Calculations on the surface reaction C2H5_ads → CH3CH_ads + H_ads on single-crystal Ir(111) with r²SCAN+rVV10//rev-vdW-DF2 (remark: the same calculation in rev-vdW-DF2 missed its lab check) yield an activation energy (Ea) relative to the adsorbed reactant state of 0.26 eV.
With r²SCAN+rVV10, we obtain for the reaction Si-N + HF → Si-F + H-N of one molecule with one Si-N bond in amorphous SiBCN with 8% H (modelled as Si28B24N54C8H10) (at one 1.78 Å bond picked as typical, with the attacked Si bonded to 4 N, and the leaving N to 3 Si at angles of 111° and 122° to the bond, before the molecule comes) (remark: the glass is a bond-switching model) an atoms-in-molecules (AIM) charge on the Si undergoing attack of 3.08 e and a Bader effective charge of the departing N atom of -2.32 e.
Calculations on the gas-phase ion-pair formation e⁻ + Se(OH)(OiPr) → Se(OiPr)⁺ + OH⁻ + e⁻ with ωB97M-V//ωB97X-D3(BJ) (remark: not checked against measurements) yield an Eth (thermochemical, 0 K) of 9.51 eV.
Calculations on a Ga atom (bonded to 4 O; 3.25 Å from the defect) at an O vacancy holding two H (charge 0; as two H on metals; the missing O was bonded to 2 In, 1 Ga and 1 Zn; nearest metals Ga at 1.8 Å, In at 2.2 Å, In at 2.3 Å, Zn at 2.3 Å and In at 3.6 Å) in melt-quenched amorphous InGaZnO4 (quench rate 270 K/ps) with DFT-r2SCAN (remark: not checked against measurements; a learned potential made the glass; with the core hole its sign may differ) yield an initial-state chemical shift of the Ga 1s binding energy from its mean in the defect-free film of 0.36 eV and an initial-state Ga 1s core-level binding energy shift relative to the same atom in the defect-free structure of 0.32 eV.
Calculations on the reaction O-H* + InEt3 → O-InEt2* + C2H6 (first ligand exchange) on hydroxylated β-Ga2O3(010) with 5.8 terminal and 5.8 bridging OH/nm² (1.37 nm² surface cell) with RPBE//r²SCAN+rVV10 (remark: r2SCAN+rVV10 missed its lab check on barriers) yield an activation energy from the adsorbed state of 0.62 eV, an ETS relative to separated reactants of 1.07 eV, a barrier for the back reaction of the adsorbed products of 1.78 eV and an Ea,overall incl. desorption (largest energy increase from any state to a later one) of 1.07 eV.
With CCSD(T)//ωB97X-D3(BJ), we obtain for gaseous HfCl3(NMe2) (name: trichloro(dimethylamido)hafnium) (remark: not checked against measurements) an ionization energy without geometry relaxation of 9.28 eV, an adiabatic ionization energy of 8.66 eV, an EA_adiab of 0.57 eV and a vertical photodetachment energy of the anion of 1.57 eV.
With RPBE on r²SCAN+rVV10 geometries, we obtain for a shorted capacitor of tetragonal (P4mm) KNbO3 (001) between Al(001) electrodes (16 cation planes thick, ending in NbO2 below and KO above, fcc Al strained to fit the film, abrupt single-domain model) (remark: not checked against measurements; an electrode reconstructed) an excess energy of the P↑ state over the P↓ state of -0.12 J/m^2.
With HSE06 on r²SCAN+rVV10 geometries, we obtain for a 4-layer stack of BN in Ab Ca Ab Ba stacking (sites lettered from the bottom, anions in capitals) (remark: not checked against measurements) a computed band gap Eg of 5.59 eV.
Calculations on the reaction O-AlMe2* + NH3 → O-AlMe(NH2)* + CH4 (co-reactant's ligand exchange; following O-H* + AlMe3 → O-AlMe2* + CH4; the grafted Al is bonded to one O and one OH of the surface) on α-cristobalite SiO2(101) with 4.9 single silanols per nm² (1.63 nm² cell) with r²SCAN+rVV10 (remark: this method missed its lab check on barriers) yield an activation energy from the adsorbed state of 0.84 eV, an ETS relative to separated reactants of -0.16 eV and a barrier for the back reaction of the adsorbed products of 0.45 eV.
Calculations on a suspended 0.44 nm diameter [111]-oriented nanowire of platinum (space group Fm-3m, no. 225) (7-atom repeat unit, axial transport at 300 K) with r²SCAN on rescaled PBEsol geometries (remark: not checked against measurements; very sensitive to the Fermi level) yield a ballistic conductance of 1.74 G₀, a conductance per unit cross-section in the ballistic limit of 0.858 ×10¹⁵ S/m², a ratio of ballistic conductance per cross-sectional area to that of the bulk of 0.428, an electrical conductivity normalized to the bulk value for the same constant relaxation time of 0.513 and a percentage of ballistic conductance carried by majority-spin electrons of 60 %.
With DFT-r2SCAN, we obtain for Si at the Ir(111)/β-Si3N4(0001) coincidence interface (solute at the most open of the Ir sites, 1.60 nm² of interface per solute, matching 25:3 surface unit cells, rotated 30°, Si3N4 at 3.2% and 3.2% strain) (remark: not checked against measurements; an idealized interface, with no sites tried inside the Si3N4) an E_seg vs. substitutional solute in bulk Ir (E_seg < 0: segregation favored) of -1.04 eV.
Calculations on TiCp(OMe)3 adsorbed on hydroxylated α-Al2O3(0001), with 15.3 bridging OH per nm² (adsorbed without dissociation, 0.73/nm²) with r²SCAN+rVV10 yield an E_def(surface) of 0.12 eV, an adsorbate strain energy (distortion/interaction analysis) of 0.12 eV, an adsorbate-surface interaction energy E_int at the adsorbed geometry of -1.26 eV and a nonlocal correlation contribution to the adsorption energy (dispersion) of -0.55 eV.
With PBE0-D3(BJ)//ωB97X-D3(BJ), we obtain for cleavage of the Ru(CO)3–CO bond in gas-phase Ru(CO)4 (remark: not checked against measurements) a ΔE_diss(0 K) of 1.82 eV.
Calculations on an O atom (bonded to C, and to Si of the surface; O-C 1.26 Å, O-surface Si 1.81 Å) of intact adsorbed Mo(CO)6 on clean NiSi(010) (Pnma setting, b the shortest axis) (0.89 nm⁻² coverage) with RPBE ΔSCF on r²SCAN+rVV10 geometries (remark: its lab check passed, but had no case like this; the thin slab distorts; the surface is metastable, as it has a lower form; at best metastable, as a reacted form is lower; a bond of the surface opens) yield a BE(O 1s) relative to the Fermi edge with single-line experimental calibration of 532.41 eV.
Calculations on wurtzite Al0.75Sc0.25N doped with Ge (6.25% of cation sites), charge-compensated by cation vacancies (2.08% of cation sites) (zero stress, single Al32Sc12Ge3N48 SQS, homogeneous polarization switching via the nonpolar h-BN-like phase) with r²SCAN+rVV10 yield an average volume per cation in the transition-state structure of 21.37 Å3, an axial ratio c/a at the transition state of 1.271 and a computed band gap Eg (at the transition state) of 2.41 eV.
With ωB97M-V//ωB97X-D3(BJ), we obtain for gaseous AlHPh (name: hydrido(phenyl)aluminium) an Al 3p weight in the excess-electron MO of the relaxed anion of 49 %, an Al 3s weight in the excess-electron MO of the relaxed anion of 32 %, a H 1s weight in the excess-electron MO of the relaxed anion of 8 %, a C 2p weight in the excess-electron MO of the relaxed anion of 5 %, an excess-electron orbital weight outside the occupied free-atom shells (relaxed anion) of 4 % and an RMS orbital radius of the additional electron in the relaxed negative ion of 2.0 angstrom.
With r²SCAN+rVV10//rev-vdW-DF2, we obtain for the reaction C2H6* → C2H5* + H* on Al-terminated γ-TiAl(110) (remark: not checked against measurements; the slab's lower magnetic state isn't used) a reaction energy at infinite separation of the adsorbed species of 0.17 eV.
Calculations on the etch step (*Ge)GeF3 + HCl(g) → *GeH + GeClF3(g) (HCl breaking the last Ge-Ge back bond; once the site has reacted with 2 HF) on H/Ge(100)-(2×1) with H-Ge-Ge-H dimers (1.28 nm² surface cell) with r²SCAN+rVV10 (remark: this method missed its lab check on barriers; may include the relief of strain in an etched pit; other bonds change too) yield a reverse activation energy from an intermediate of 0.61 eV.
With HISS, we obtain for normal Hf-O bond near the interface of a-HfO2 on a-InGa3Zn2O8 (3.0 Å into the amorphous HfO2 from interface 1, total charge 0, reaction: Hf-O + H2 → Hf-H + H-O) (remark: one path at one site in one model; the products have a lower arrangement; not checked against measurements) an energy of the final state with respect to the neutral site plus free H2 of 1.34 eV.
With r²SCAN+rVV10, we obtain for one triplet O2 molecule in vitreous Si2N2O (at the top of the barrier in one periodic cell's bottleneck, closest contact 1.99 Å between O of the gas and Si of the glass, opening centred 1.92 Å from the nearest atom of the undisturbed structure) (remark: a learned potential made the glass; the search can miss sites where the gas takes an electron or reacts; for the intact gas, which may also react with the glass; the gas reacts beyond the saddle; the gas is partly an ion, which semilocal DFT favours; some of the gas's spin passes to the glass) a net AIM charge on the molecule of -0.49 e, a molecular spin moment ratio μ_mol/μ_free of 0.74, a molecular bond length of 1.292 angstrom, a displacement of the most displaced atom of the amorphous host of 0.29 angstrom and an energy cost of deforming the glass of 0.94 eV.
With harmonic transition-state theory on rev-vdW-DF2, we obtain for the dissociation step *CHCCHC(C)CHC → *CCHC(C)CHC + *CH on the (10-11) facet of Ru (remark: this method missed its lab check on barriers) a base-10 logarithm of the forward reaction rate constant in s⁻¹ at 200 °C of 6.3, a base-10 logarithm of the forward reaction rate constant in s⁻¹ at 300 °C of 7.5, a base-10 logarithm of the forward reaction rate constant in s⁻¹ at 400 °C of 8.3 and a log10 of the reverse rate coefficient in s⁻¹ per surface site at 300 °C, for unit coverages of the reacting species of -1.5.
With transition-state theory on HSE06-D3(BJ)//r²SCAN+rVV10, we obtain for tricarbonyl(1,3-cyclohexadiene)ruthenium adsorbed on hydroxylated monoclinic ZrO2(-111) facet bearing 4.5 bridging OH groups per square nanometer (lateral cell area 1.33 nm², under 10 Pa of gas) (remark: not checked against measurements) a log10 of the equilibrium fractional coverage by the intact molecule at 250 °C, ignoring reactions of -5.6.
Calculations on the tetragonal (P42/nmc) phase of Hf0.5Zr0.5O2 doped with La on 12.5% of cation sites, with 3.12% of the O sites vacant for charge compensation (film constrained in plane to the (001) net of the polar phase, biaxially strained by +2%, own lowest-energy orientation, alloy modeled by one Hf14Zr14La4O62 SQS) with r²SCAN+rVV10 (remark: not checked against measurements; the tetragonal cell is distorted, and is tetragonal only on average) yield an average high-frequency dielectric constant ε∞ of 4.79.
With PBEsol (partly with r²SCAN force constants) + T-matrix and Boltzmann transport, we obtain for a zinc interstitial defect in wurtzite gallium nitride (charge +2, defect conc. 1E20 cm-3, w/o free-carrier scattering) (remark: the same calculation in r2SCAN missed its lab check on dopants that give free carriers; the defect's scattering is probably a little low) a mean phonon-defect scattering rate τ⁻¹ at a frequency of 1 THz of 0.13 ns⁻¹, a mean phonon-defect scattering rate τ⁻¹ at a frequency of 1.5 THz of 0.88 ns⁻¹, a mean phonon-defect scattering rate τ⁻¹ at a frequency of 2 THz of 4.2 ns⁻¹, a mean phonon-defect scattering rate τ⁻¹ at a frequency of 3 THz of 120 ns⁻¹, a mean phonon-defect scattering rate τ⁻¹ at a frequency of 4 THz of 100 ns⁻¹ and a mean phonon-defect scattering rate τ⁻¹ at a frequency of 6 THz of 110 ns⁻¹.